TmPdSn (P-62m)
functional: GGA-PBE
remark: 4f levels left out
calculated band gap: 0.0 eV

K3LuBr6 (R3)
functional: HSE
calculated band gap: 5.8 eV

CuFe2InTe4 (I-42m)
functional: HSE
calculated band gap: 1.6 eV

MoN (P-6m2), nonmagnetic calculation
functional: r²SCAN
calculated band gap: 0.0 eV
measured: MoN (phase not stated): band gap 0 eV (a metal, no gap)

Cs3TlPb4 (Pmmn)
functional: r²SCAN
calculated band gap: 0.6 eV

Cs6OI2 (Fm-3m)
functional: r²SCAN
calculated band gap: 0.1 eV

Sr2CuReO6 (I4/m)
functional: r²SCANh
calculated band gap: 0.9 eV

CaB2S4 (I-4)
functional: r²SCAN+rVV10
calculated band gap: 3.7 eV

CoO(OH) (Cm)
functional: r²SCAN+U
calculated band gap: 2.1 eV

Rb2Zn(CO3)2 (R-3m)
functional: HSE
calculated band gap: 5.1 eV

BaAu2SiS4 (I222)
functional: r²SCAN+rVV10
calculated band gap: 1.1 eV

Sc3Ni3GaSi2 (P-62m)
functional: r²SCAN
calculated band gap: 0.0 eV

ZnIn2SnN4 (P-42m)
functional: HSE
calculated band gap: 0.8 eV

Rb2Li3GaO4 (Ibam)
functional: r²SCAN
calculated band gap: 4.4 eV

LuAcO3 (R-3c)
functional: HSE
calculated band gap: 5.3 eV

magnetite (Fe3O4) (Fd-3m)
functional: GGA-PBE
calculated band gap: 0.0 eV

InSI (P3m1)
functional: rev-vdW-DF2
calculated band gap: 0.0 eV

K2PtTe2 (Immm)
functional: DD-r²SCANH with spin-orbit coupling
calculated band gap: 1.8 eV

VMo(BO3)2 (R-3)
functional: r²SCAN+U
calculated band gap: 1.4 eV

SrVNiAs2 (P4/nmm)
functional: r²SCAN
calculated band gap: 0.0 eV

Sr2BiI (R-3m)
functional: HSE
calculated band gap: 1.6 eV

BiZnO2I (P4mm)
functional: HSE
calculated band gap: 2.8 eV

Lu2NiCd (Fm-3m)
functional: GGA-PBE
calculated band gap: 0.0 eV

LiZnAl3P4 (Fmm2)
functional: r²SCANh
calculated band gap: 2.2 eV

Ba2Bi2O2Se3 (C2/m)
functional: G0W0 with spin-orbit coupling
calculated band gap: 1.8 eV

CaYAlO4 (Aem2)
functional: TASK
calculated band gap: 5.5 eV

CaLaH5 (P4/mmm)
functional: r²SCANh
calculated band gap: 1.6 eV

HoNiBC (P4/nmm)
functional: GGA-PBE
remark: 4f levels left out
calculated band gap: 0.0 eV

BiCuI4 (Imma)
functional: HSE
calculated band gap: 2.5 eV

PbPtF6 (R-3m)
functional: HSE
calculated band gap: 3.8 eV

NbW2O3 (P4/mmm)
functional: r²SCAN
calculated band gap: 0.0 eV

Na5Pd3Pb4 (P-62m)
functional: r²SCAN
calculated band gap: 0.0 eV